Computed values

Q: What does HSE06-D3(BJ)//r2SCAN+rVV10 give for the reaction O-H* + Mo(NtBu)2(NMe2)2 → O-Mo(NtBu)(NHtBu)(NMe2)2* (Mo(NtBu)2(NMe2)2 = bis(tert-butylimido)bis(dimethylamido)molybdenum) on amorphous SiO2 surface with an OH density of 4.1 nm⁻² (A = 1.45 nm² per cell) (remark: r2SCAN+rVV10 missed its lab check on barriers; a lower path may exist; one patch of a glass that a learned potential made; the adsorbed and transition states count from slightly different forms of the surface; the reference surface relaxed to a lower form; the slab has a lower form)?
A: The activation barrier (from the adsorbed state) is 0.13 eV.

Q: What does HSE06-D3(BJ)//r2SCAN+rVV10 give for the etch step (*Ge)(*GeH)(*Si)SiH + H2O(g) → (*Ge)(*GeH)(*Si)Si(OH) + H2(g) (H2O replacing H) on 2×1-reconstructed Si0.5Ge0.5(100) surface, one H per dimer atom (starting geometry around one Si atom: bonds of 1.49 Å (Si-H), 2.36 Å (Si-Si), 2.40 and 2.45 Å (Si-Ge), in a cell of 1.22 nm²) (remark: r2SCAN+rVV10 missed its lab check on barriers; one random arrangement of the alloy)?
A: The activation barrier (from the adsorbed state) is 1.64 eV, the transition-state energy (relative to the separated reactants) is 1.41 eV, the reverse barrier (from the adsorbed products) is 2.00 eV and the overall barrier (largest rise from any state to a later one, desorption included) is 1.64 eV.